First-principles data

| formula | symmetry | case | method | remark | result |
|---|---|---|---|---|---|
| IrSi | Pnma | F migration by the interstitial mechanism, at rest F takes a site of Si and pushes that atom out | DFT (r2SCAN) | not checked against measurements; the barrier along one axis is at rougher settings; one hop wasn't confirmed by a DFT saddle, so a barrier may be higher | migration energy E_m along [010] excluding zero-point energy 0.51 eV; E_m along [010] (with ZPE) 0.49 eV |
| molybdenum mononitride (MoN) | Pnma | interstitial chlorine (Cl_i) diffusion, in its equilibrium configuration Cl kicks out a host N atom and occupies its site | RPBE on rescaled r²SCAN geometries | not checked against measurements; the small cell strains the interstitial, raising its energy; the small cell strains the saddle, raising its energy; an unconverged hop may be higher; a lower path may have been missed | migration energy E_m along [010] excluding zero-point energy 4.56 eV; ZPE-corrected migration barrier in the [010] direction (ZPE from r2SCAN) 4.55 eV |
| rhodium silicide (RhSi) | Pnma | interstitial chlorine (Cl_i) diffusion, in its equilibrium configuration Cl kicks out a host Si atom and occupies its site | DFT (r2SCAN) | not checked against measurements; the small cell strains the saddle, raising its energy; one hop wasn't confirmed by a DFT saddle, so a barrier may be higher | migration energy E_m along [010] excluding zero-point energy 1.21 eV; E_m along [010] (with ZPE) 1.19 eV |
| Ni2Si | Pnma | S migration by the interstitial mechanism | r²SCAN+rVV10 on rescaled r²SCAN geometries | not checked against measurements; the small cell strains the interstitial, raising its energy; the small cell strains the saddle, raising its energy; an unconverged hop may be higher | migration energy E_m along [010] excluding zero-point energy 0.16 eV; ZPE-corrected migration barrier in the [010] direction (ZPE from r2SCAN) 0.15 eV |